Computed values

r²SCAN+D3(BJ) run on PtTeSe4 in P-1, sheet, 2 layers finished: theoretical smallest direct gap = 0.628 eV